DFT results

Compound; Symmetry; Functional; Calculated band gap Eg [eV]; measured
cubic SrHfO3; Pm-3m; GW (G0W0 from LDA); 5.71; band gap 6.1 eV (cubic perovskite)